Calculated properties

crystal & symmetry & method & E_form [eV/atom] \\
\hline
NaAgBi2W4O16 & Cm, monoclinic & HSE06 & -1.9 \\